Crystal	Method	Remark	Thermochemical threshold energy at 0 K [eV]
gas-phase dissociative ionization e⁻ + TaCl4(NEt2) → TaCl4 + NEt2⁺ (rearranged) + 2 e⁻	r²SCAN-D4//ωB97X-D3(BJ)	not checked against measurements	8.44